HfN [Fm-3m], C trapped at a vacancy of N
functional: RPBE on rescaled r2SCAN geometries
remark: not checked against measurements
log10 of the vacancies per host atom needed to trap half of the C (100 °C): -77.9
log10 of the vacancies per host atom needed to trap half of the C (400 °C): -42.8
log10 of the vacancies per host atom needed to trap half of the C (800 °C): -26.5